Simulation summary

PBEsol on r2SCAN geometries run on amorphous SiOₓ (x = 1.75) containing one interstitial Cu atom, charge q = +1, E_F − E_VBM = E_g/2, mean of the per-cell minimum-energy sites (remark: not checked against measurements; the glass is a bond-switching model) finished: solution energy (against bulk Cu) = 2.79 eV, solution energy (against a free Cu atom) = -1.28 eV
transition-state theory on rev-vdW-DF2//r2SCAN+rVV10 run on non-crystalline Si3N4 with 4.3 surface NH2 and 4.3 surface NH per square nanometer, reaction N-[C3H7Cl2Si]* + HfCp(NMe2)3 → N-Hf(C5H5)(NMe2)2* + [C3H7Cl2Si]NMe2 (HfCp(NMe2)3 = (cyclopentadienyl)tris(dimethylamido)hafnium) at a full inhibitor layer of trichloro(propyl)silane (bound by Si(nPr)Cl3 + H* → SiC3H7Cl2* + HCl; 2.6 per nm²), in-plane cell area 1.16 nm², pressure of the gas 10 Pa (remark: not checked against measurements; from a constrained structure, not a true saddle; its edge-sharing tetrahedra may be unusually reactive; one patch of a glass that a learned potential made; the slab has a lower form; with estimated vibrations) finished: log10 of the rate constant of the reaction from the adsorbed state in s⁻¹ (250 °C) = -57.9
PBEsol run on wurtzite AlN:In with 25% cation substitution and In columns running along the c axis, monodomain state, Al36In12N48 cell at its equilibrium lattice parameters (remark: not checked against measurements) finished: piezoelectric constant e33 = 1.39 C/m², piezoelectric constant e31 = -0.61 C/m², piezoelectric constant e15 = -0.38 C/m², piezoelectric constant e31,f of a clamped film = -1.04 C/m²
PBEsol on rescaled r2SCAN geometries run on CuAl2 (I4/mcm), freestanding 0.99-nm-thick (110)-oriented thin film, atomic layers: 9, termination: Al on both faces, as-cut spacing to next Al layer: 1.35 Å, adsorbate: ordered F on top face, coverage: 4.9 atoms/nm² (remark: not checked against measurements) finished: adsorption energy per F atom (against ½ F2, negative if bound, without zero-point energy) = -4.57 eV